| formula | space group | method | remark | formation energy [eV per atom] |
|---|---|---|---|---|
| Hf2MoAu | P4/mmm | RPA@r2SCAN | - | -0.33 |
| Ag2S2Te2TiZn | #42 | HSE06 hybrid DFT | - | -0.59 |
| MgNSY | #123 | DFT (PBEsol) | - | -1.46 |
| AlGa3P2Sb2 | #38 | DFT-LDA | doubtful: it includes the strain energy of another functional's geometry | -0.21 |
| KO6ScTi2 | #44 | HSE06 hybrid DFT | doubtful | -3.03 |
| Cs2CdSeS | Ima2 | HSE06 hybrid DFT | - | -1.12 |
| As4In7P3 | #160 | r2SCAN meta-GGA | - | -0.38 |
| Zr4NiGe | I422 | MACE-MPA-0 (machine-learned potential) | - | -0.50 |
| BeN2OSr3 | #123 | r2SCAN meta-GGA | - | -1.55 |
| CoMn4PdTa6 | #139 | BLYP | doubtful: it includes the strain energy of another functional's geometry | -0.15 |
| Ir4La2Nb3Ta | #21 | DFT (PBEsol) | - | -0.50 |
| Al4As3BN2 | #119 | PET-OMAD-S (machine-learned potential) | - | -0.47 |
| Br3ClF4K2Ti2 | #107 | DFT-LDA | doubtful: it includes the strain energy of another functional's geometry | -2.74 |
| Hf3ZrPd6Ag2 | I4mm | SevenNet-0 (machine-learned potential) | - | -0.63 |
| AsGaIn2Sb2 | #156 | PBEsol+D3(BJ) | - | -0.05 |
| HfHg2Zr | #99 | WC | - | -0.14 |
| InNTi3 | #47 | HSE06 hybrid DFT | doubtful: it includes the strain energy of another functional's geometry | -0.95 |
| SrPdCuGe2 | I-4m2 | r2SCAN meta-GGA | - | -0.56 |
| Hf3N4Ta4Zr | #107 | PET-OMat-S (machine-learned potential) | - | -1.17 |
| C4HfTi3 | #221 | HSE06 hybrid DFT | doubtful: it includes the strain energy of another functional's geometry | -0.97 |
| AcAg2BS4 | #23 | PET-OMat-S (machine-learned potential) | - | -0.87 |
| Ba3S2Se | #164 | DFT (PBEsol) | - | -2.12 |
| SrTaN2 | R-3m | DFT-LDA | doubtful: it includes the strain energy of another functional's geometry | -1.69 |
| BaGa3Rh | #107 | optB88-vdW | doubtful: it includes the strain energy of another functional's geometry | -0.53 |